DFT results

[r2SCAN on HSE06 geometries] monoclinic ZrO2, Ge-Sc pair (Ge_Zr–Sc_Zr), charge 0, spin 1/2, about C1 symmetry, nucleus: Zr with 7 O at 2.04 to 2.29 Å, 6.73 Å from the atom with the most spin (remark: a lower, rearranged state exists; the isotropic part lacks core polarization; in a test radical the isotropic part was over 25% off the all-electron value): Zr-91 spin-dipolar hyperfine constant A_dip (A∥ = A_iso + 2A_dip) = -0.30 MHz